Computed values

| Compound | Space group | System | Theory | Result |
|---|---|---|---|---|
| MoZn2SiN4 | #7 | - | r²SCAN | formation energy per atom -0.65 eV per atom |
| VNbSb4 | #8 | - | r²SCAN | density 7.96 g/cm3; decomposition energy (negative if stable) 51 meV per atom; crystal binding energy relative to isolated atoms 3.75 eV per atom; D(EF) 0.16 per eV per atom |
| Sr2N2S | #141 | - | r²SCAN | largest atomic magnetic moment 0.27 μB; saturation magnetic polarisation Js 0.00 T; energetic preference for ferromagnetism over the lowest-lying alternative ordering -110 meV per magnetic atom |
| LuLa3O6 | #206 | - | r²SCAN | formation energy per atom -3.69 eV per atom |
| V2Y5O12 | #2 | - | r2SCAN+U | atomic volume 12.7 Å³ per atom |
| In2ZnGeN4 | #160 | - | r²SCAN | formation energy per atom 0.01 eV per atom |
| PtCaBaAs2 | #59 | - | r²SCAN | net magnetic moment μ 0.00 μB per atom |
| Co12Fe3W2Y2 | #166 | - | r2SCAN with spin-orbit coupling in second variation | orbital moment mL of the most magnetic atom calculated with r²SCAN 0.071 μB |
| Ba2Rh5B4 | Fmmm | - | r2SCAN+DMFT at 600 K with a fixed double counting | percentage of magnetic-ion-derived states at the poorer edge of the DMFT gap Eg, reported as 0 if Eg is zero or set by a wide band 0.00 % |
| AlNiBO4 | #62 | (010)-oriented surface | r²SCAN | E_vac − E_VBM 4.95 eV |
| Fe4Rh3Ir9 | P-42m | - | r²SCAN | density 17.18 g/cm3; decomposition energy (negative if stable) 15 meV per atom; crystal binding energy relative to isolated atoms 6.31 eV per atom; D(EF) 0.69 per eV per atom |
| Ag5PO4 | #121 | - | r2SCAN+rVV10 | atomic volume 14.0 Å³ per atom |